Simulation summary

* Sc2LaAlO6 [R3]: PBE unit-cell parameter a 5.425 angstrom, unit-cell edge length c 14.45 angstrom